DFT results

| Crystal | Symmetry | Case | measured | Functional | Remark | Result |
|---|---|---|---|---|---|---|
| Sr2Mn(PO4)(P2O7) | P21/c | - | - | r²SCAN+U | the magnetic order is undecided | net spin moment 0.24 Bohr magnetons per atom |
| rock salt strontium oxide | - | no spin | SrO (NaCl type, Fm-3m): formation enthalpy -592 kJ/mol (298 K) | r2SCAN meta-GGA | - | enthalpy of formation -2.98 eV atom⁻¹ |
| cubic cobalt(II,III) oxide | - | neutral O monovacancy, O-rich | - | r²SCAN+U | - | ΔEf 4.58 eV |
| AlTa₃N₄ | Pm3̄m | - | - | r2SCAN meta-GGA | - | net spin moment 0.00 Bohr magnetons per atom |
| DyCu₃Ga₂ | P6/mmm | - | - | r2SCAN meta-GGA | - | calculated density 8.77 g cm⁻³; E_compound − E_competing phases 67 meV/atom; N(EF) 0.41 per eV per atom |
| KBa₃Ga₅Se₁₀Cl₂ | P1 | - | - | r²SCAN+rVV10 | - | enthalpy of formation -1.49 eV atom⁻¹ |
| Ti₅GaSb₂ | I4/mcm | - | - | r2SCAN meta-GGA | - | shear modulus G 74 GPa; tensile modulus 186 GPa |
| Sr₁₆AlRh₇Ta₈O₄₈ | I4/m | - | - | r²SCANh | - | enthalpy of formation -2.85 eV atom⁻¹ |
| NaMgF₃ (sodium magnesium fluoride) | Pnma | (010) slab | - | r²SCAN+rVV10 | - | surface energy per unit area 0.78 J/m2 |
| double perovskite La₂CoIrO₆ | - | (102̄) slab | - | r2SCAN meta-GGA | - | work function 3.49 eV |
| Zr3Al3C5 | P63/mmc | - | - | r2SCAN meta-GGA | - | enthalpy of formation -0.69 eV atom⁻¹ |
| ordered KMg₀.₅Zn₀.₅F₃ | P4/mmm | - | - | r2SCAN meta-GGA | - | bulk modulus B 81 GPa |
| Y₃Si₄ | Immm | - | - | r2SCAN meta-GGA | - | shear modulus G 65 GPa; tensile modulus 160 GPa |
| C15 ZrFe₂ | - | - | - | r2SCAN meta-GGA | - | E_surf for the lowest-energy termination of the most easily formed face 2.14 J/m2; work function Φ for the most stable facet and termination 3.68 eV |
| Hg₈Zn₃FeTe₁₂ | P1 | - | - | r²SCANh | - | enthalpy of formation -0.33 eV atom⁻¹ |
| Sc₄Bi₃Te | Cmmm | Ne interstitial | - | r2SCAN meta-GGA | - | binding energy for single-Ne insertion -2.88 eV; V(host + one Ne atom) − V(host) 21.7 Å^3; net cell magnetic moment change ΔM for one added Ne atom 0.00 Bohr magnetons |